* amorphous C0.85H0.15 (2.180 g/cm3): r2SCAN+rVV10 (remark: a learned potential made the glass) specific heat capacity in the harmonic approximation at 500 K 1.37 J/(g K), specific heat capacity in the harmonic approximation at 600 K 1.56 J/(g K)